First-principles data

r2SCAN+rVV10 predicts that a short-circuited Al(111)/wurtzite Zn0.67Mg0.33O(0001)/Al(111) capacitor (8 cation planes thick, ordered alloy with zigzag chains of the rarer cation, fcc Al strained to fit the film, single domain) (remark: not checked against measurements) has a bulk-averaged out-of-plane polar cation–anion offset Δz_bulk of 0.61 angstrom.
r2SCAN-D4//PBE0-D3(BJ) predicts that the gas-phase reaction [In(OEt)]2 → 2 In(OEt) (remark: not checked against measurements) has a dissociation enthalpy (T = 298 K) of 158.0 kJ mol⁻¹.
harmonic transition-state theory on rev-vdW-DF2 gives the dissociation of adsorbed CH2 into adsorbed CH and H on the Al/Co-terminated CoAl(110) surface (remark: this method missed its lab check on barriers) a decadic logarithm of the forward rate coefficient in s⁻¹ at 200 °C of 12.9, a decadic logarithm of the forward rate coefficient in s⁻¹ at 300 °C of 12.9, a decadic logarithm of the forward rate coefficient in s⁻¹ at 400 °C of 13.0 and a lg(k_rev/s⁻¹) at 300 °C, site-normalised, unit coverages of 7.0.
ωB97X-D3(BJ) gives the TiF4 + AlH3 → TiHF3 + AlH2F TS (ligand exchange, gas phase) (singlet path, step 2 of 2) a Ti–F separation for the bond that undergoes scission in the reaction of 2.93 angstrom, a bond order (Mayer) of the Ti–F bond broken on going from reactants to products of 0.06, an Al–H separation for the bond that undergoes scission in the reaction of 1.69 angstrom, a bond order (Mayer) of the Al–H bond broken on going from reactants to products of 0.52, a Ti-H internuclear distance for the bond formed in going from reactants to products of 1.88 angstrom and a Mayer bond index of the Ti-H bond that the reaction creates of 0.43.
LDA on r2SCAN geometries gives the γ-line for a rigid shift of 1/6[11-2] on the (111) plane of gallium(III) antimonide (space group F-43m, no. 216) (in the glide set, under 2% compressive biaxial strain in the plane) (remark: not checked against measurements) an unstable stacking fault energy γ_usf with relaxation only normal to the slip plane of 1171 mJ/m² and a GSFE at full slip (normal relaxation only) of 44.4 mJ/m².
LAK on r2SCAN geometries predicts that heavily doped InP (F-43m) with 1.56% substitution of P by C ([C] = 3.1×10²⁰ cm⁻³) (periodic array of neutral dopants, at the undoped r2SCAN+rVV10 lattice, no spin-orbit coupling) (remark: not checked against measurements) has a change in VBM energy due to doping, with the host atom cores as reference of 0.032 eV, a spectral weight retained by the valence band edge of 98 %, a proportion of the VBM wavefunction residing on C of 2.0 %, a CBM energy of the doped crystal relative to the pristine CBM, after alignment at the host cores of -0.038 eV, a fraction of spectral weight preserved at the conduction band edge of 97 % and a proportion of the CBM wavefunction residing on C of 1.5 %.
r2SCAN gives an O atom (bonded to 3 Ga; 3.04 Å from the defect) at an O vacancy holding one H (charge -1; as H on metal; the missing O was bonded to 3 Ga; nearest metals Ga at 1.6 Å, Ga at 1.9 Å, Ga at 2.4 Å, Ga at 3.2 Å and Ga at 3.5 Å) in amorphous Ga2O3 (remark: not checked against measurements; a learned potential made the glass; metals trap two of the electrons, and in HSE06 such forms are almost never as stable as charge +1; without the cell's charged background, about 0.2 eV higher per unit of positive charge; with the core hole its sign may differ) an O 1s XPS binding energy shift (initial-state approximation) referenced to the mean of all O sites in the defect-free film of -0.46 eV and an O 1s binding energy shift in the initial-state approximation, relative to the same atom without the defect of 0.08 eV.
r2SCAN+rVV10 predicts that the reaction Hf* + F* + CF3COOH(g) → Hf(CF3COO)* + HF(g) at a top Hf atom (originally bonded to already come out onto the surface, 6.3 Å from its site, and has 6 F) on fluorinated monoclinic HfO2(-111), with 18.3 F per nm² (in a rebuilt form of the surface, 1.31 nm² cell) (remark: not checked against measurements; the surface has many rebuilt forms, and lower ones may exist; the surface is metastable, as it has a lower form) has a reaction energy of ligand uptake of -0.09 eV.
B2GP-PLYP-D3(BJ)//ωB97X-D3(BJ) gives the gas-phase dissociative electron attachment e⁻ + AuO → Au + O⁻ (remark: not checked against measurements; includes a large, rough spin-orbit shift) a thermochemical threshold at 0 K of 0.67 eV.
PBE0-D3(BJ)//ωB97X-D3(BJ) gives dissociative electron ionisation of isolated HCOOH (products: HCO, OH⁺, 2 e⁻) (parent molecule: formic acid) a thermochemical threshold at 0 K of 17.58 eV.
r2SCAN+rVV10 predicts that C2H2 on the bare iridium (111) surface (coverage 0.98 per nm², intact) has a surface deformation energy of 0.26 eV, an adsorbate strain energy (distortion/interaction analysis) of 3.07 eV, an adsorbate-surface interaction energy relative to the deformed fragments of -6.54 eV, an Ec^nl contribution to E_ads of -0.29 eV, a change in zero-point energy upon adsorption of 0.10 eV and a maximum harmonic frequency of the adsorbate of 3119 cm-1.
r2SCAN+rVV10 predicts that wurtzite AlN alloyed with Zn at 8.33% of the metal sites and O at 8.33% of the non-metal sites (stress-free, one quasi-random Al44Zn4N44O4 cell, lowest unconstrained path found for polarization reversal in 48 formula units) has a volume per cation site at the transition state of 21.35 Å3, a (c/a)_TS of 1.617 and a computed bandgap energy (at the transition state) of 3.81 eV.
r2SCAN-D4/SMD//B3LYP-D4 gives the Si-N cleavage reaction in silicon nitride wet etching by aqueous HF2⁻ (model cluster Si(NH2)3-NHSiF3) (3 further explicit waters, etchant at 1 mol/L, associative path) (remark: this method missed its lab check) a relative Gibbs energy of the pre-reactive complex (25 °C, separated reactants as zero) of 14.5 kJ mol⁻¹, a ΔG‡(TS1) vs. separated reactants (Si–F formation, 25 °C) of 37.9 kJ mol⁻¹, a Gibbs free energy at 25 °C of adduct intermediate Int1 referenced to the infinitely separated reactants of -39.9 kJ mol⁻¹, a free energy of the second transition state (2 hydrogen transfers) with respect to the isolated reactants at 25 °C of 26.7 kJ mol⁻¹, a Gibbs free energy change from the separated reactants to the second intermediate, an adduct, at 25 °C of 34.3 kJ mol⁻¹ and a relative Gibbs energy of the post-reaction complex (25 °C, separated reactants as zero) of -16.1 kJ mol⁻¹.
PBE0-D3(BJ) gives gaseous PCl3 a R(P-Cl), central atom-ligand of 2.048 angstrom, an IAO atomic charge at the P centre of 0.71 e and an atoms-in-molecules (AIM) charge of the central P atom of 1.65 e.
r2SCAN+rVV10 gives one HF molecule in a-SiO2 with OH:Si = 1:6 (Si36O75H6 cell) (at one cell's bottleneck, in a ring of 11 Si and 11 O atoms, centred 1.67 Å from the nearest atom of the undisturbed glass, closest contact H to O 1.47 Å) (remark: not checked against measurements; the glass is a bond-switching model) a gas permeation barrier, taken as the maximum insertion energy along the easiest path through the glass with respect to the free gas of 0.12 eV, a diffusion activation energy ED (maximum along the most favourable pathway through the glass, measured from the most stable site) of 0.89 eV and a permeation-barrier zero-point correction ΔE_ZPE of 0.08 eV.
HSE06-D3(BJ)//r2SCAN+rVV10 gives the reaction O-AlMe2* + OH → O-AlMe(CH2)* + H2O (hydrogen abstraction by a radical; following O-H* + AlMe3 → O-AlMe2* + CH4; the grafted Al is bonded to one O and one OH of the surface) on α-cristobalite SiO2(101) at a hydroxyl coverage of 4.9 nm⁻² (one OH per silanol Si) (1.63 nm² cell) (remark: not checked against measurements; no saddle was found) an overall energy barrier including desorption (largest rise from any state to a subsequent one) of 0.17 eV.
LAK on r2SCAN geometries gives an O atom (bonded to 1 In and 2 Ga; 2.86 Å from the defect) at interstitial H (charge -1; as a hydroxyl; nearest metals Ga at 2.5 Å, Ga at 2.6 Å, Ga at 2.6 Å, In at 2.9 Å and In at 2.9 Å) in a-In–Ga–Zn–O with cation ratio In:Ga:Zn = 2:3:1 (remark: such values missed their lab check; a learned potential made the glass; it may ionize in a larger cell; metals trap two of the electrons, and in HSE06 such forms are almost never as stable as charge +1) a ¹⁷O quadrupole coupling C_Q (eQV_zz/h) of 4.20 MHz.
CCSD(T)//ωB97X-D3(BJ) predicts that the gas-phase dissociative electron attachment e⁻ + InMe(AsH3) → InMe⁻ + AsH3 (remark: not checked against measurements) has a thermochemical threshold at 0 K of -0.05 eV.
r2SCAN predicts that an O atom (bonded to 1 In, 1 Ga and 2 Zn; 2.71 Å from the defect) at an O vacancy holding one H (charge +1; as H on metal; the missing O was bonded to 1 Ga and 3 Zn; nearest metals Ga at 1.9 Å, Zn at 2.1 Å, Zn at 2.7 Å, Zn at 3.3 Å and Zn at 3.4 Å) in amorphous InGaZnO4 of low density (5.53 g/cm³) (remark: such values missed their lab check; a learned potential made the glass) has a ¹⁷O quadrupole coupling C_Q (eQV_zz/h) of 2.73 MHz and an asymmetry parameter of the nuclear quadrupole interaction of 0.47.
r2SCAN ΔSCF predicts that an O atom (neighbours Ga at 1.88 Å (which has 5 O), In at 2.10 Å (5 O), In at 2.18 Å (6 O)) in a-In–Ga–Zn–O with cation ratio In:Ga:Zn = 1:3:2 (defect-free, quenched sample 3) (remark: not checked against measurements; a learned potential made the glass) has an O 1s core-level binding energy shift relative to the O average in the defect-free film of -0.13 eV.
LDA gives anatase-type TiO2 with Ti-site co-doping by 1 Be and 2 Sb per 8 formula units (lowest arrangement found, stress-free, space group P1, the ideal anatase cell's axes a ≤ b) (remark: not checked against measurements) a lattice constant a of 3.781 angstrom, a unit-cell dimension b of 3.781 angstrom, a cell length c of 9.632 angstrom, a V_cell/Z of 34.42 Å3 and a largest departure of a unit-cell angle from 90° of 0.8 degrees.
HSE06 on r2SCAN geometries gives an O atom (bonded to 1 Ga and 3 Zn; to 1 Ga and 2 Zn without the defect; 2.60 Å from the defect) at an O vacancy holding two H (charge 0; as two H on metals; the missing O was bonded to 2 Ga and 1 Zn; nearest metals Zn at 1.9 Å, Ga at 1.9 Å, Ga at 2.1 Å, Ga at 3.0 Å and Ga at 3.1 Å) in a-In–Ga–Zn–O with cation ratio In:Ga:Zn = 1:1:4 (remark: such values missed their lab check; a learned potential made the glass; includes a lasting rearrangement of the glass) a ¹⁷O quadrupole coupling C_Q (eQV_zz/h) of -3.98 MHz.
ωB97M-V//ωB97X-D3(BJ) predicts that gas-phase dissociative attachment (e + La(OH)2 → OH + La(OH)⁻) (remark: not checked against measurements) has a thermochemical threshold at 0 K of 4.79 eV.
r2SCAN+SOC predicts that CaPdSi (space group P2_1/c, no. 14) (r2SCAN structure, axes b < a < c) has an average Fermi velocity of 4.45 ×10⁵ m/s.